Simulation summary

* the reaction CH3OH* → CH3O* + H* on Al/Ni-terminated NiAl(110): harmonic transition-state theory on r²SCAN+rVV10//rev-vdW-DF2 (remark: the same calculation in rev-vdW-DF2 missed its lab check on barriers) log10 k_f(200 °C) in s⁻¹ 8.2, log10 k_f(300 °C) in s⁻¹ 8.9, log10 k_f(400 °C) in s⁻¹ 9.4, log10 of the reverse reaction rate per site in s⁻¹ at unit coverages and 300 °C 2.5, log10 of the reactive sticking coefficient at 300 °C -0.5
* gas-phase reaction La(dmae)3 → La(dmae)2 + dmae, dmae: 2-dimethylaminoethoxo: a collision-limit estimate on ωB97M-V//PBE0-D3(BJ) (remark: not checked against measurements; the functionals disagree widely) maximum possible log10 k∞ at 200 °C, k∞ in s⁻¹ -37.6, maximum possible log10 k∞ at 300 °C, k∞ in s⁻¹ -27.4, maximum possible log10 k∞ at 400 °C, k∞ in s⁻¹ -20.2
* the aqueous equilibrium [Zn(H2O)6]²⁺ + C2H3N3 ⇌ [Zn(C2H3N3)(H2O)5]²⁺ + H2O, ligand, in any protonation state: 1,2,4-triazole: PBE0-D3(BJ)/SMD//B3LYP-D4 with no outer waters (remark: the same calculation in ωB97M-V/SMD missed its lab check; the method's mean absolute error on like measurements is 8.8 log units) log K for binding at 25 °C 1.8
* amorphous In-Ga-Zn-O (In:Ga:Zn = 1:3:2), O atom (neighbours Zn at 1.90 Å (which has 4 O), Zn at 1.90 Å (5 O), Zn at 1.98 Å (4 O), Ga at 2.26 Å (5 O); 3.98 Å from the defect) with the most spin in its sphere at interstitial H (charge 0; as H on metal; nearest metals Zn at 1.6 Å, In at 2.2 Å, Ga at 2.5 Å, Ga at 3.1 Å and Ga at 3.2 Å): LAK on r²SCAN geometries (remark: a learned potential made the glass; the structure isn't a minimum in HSE06; this form is never the stable one in HSE06) ¹⁷O a_iso -28.7 MHz, ¹⁷O hyperfine principal value (smallest in magnitude) 0.9 MHz, ¹⁷O hyperfine principal value (intermediate in magnitude) 1.3 MHz, principal ¹⁷O HFCC (largest in magnitude) -88.2 MHz